First-principles data

[r²SCAN] MnFe14Si (Cmmm), interstitial Ni: partial atomic volume of a single added Ni atom = 22.5 Å³, Δμ_tot of the cell upon incorporation of a single Ni atom = 3.51 μB
[r²SCAN] Fe5B2 (Cmmm), interstitial Ni (remark: with one B atom pushed out of its site): partial atomic volume of a single added Ni atom = 15.2 Å³
[r²SCAN+rVV10] BiIn3Te4 (I4/mmm), interstitial Ni: partial atomic volume of a single added Ni atom = 13.8 Å³, Δμ_tot of the cell upon incorporation of a single Ni atom = 0.00 μB
[r²SCAN] InGaO2 (R-3m), interstitial Ni: partial atomic volume of a single added Ni atom = 16.3 Å³, Δμ_tot of the cell upon incorporation of a single Ni atom = 0.00 μB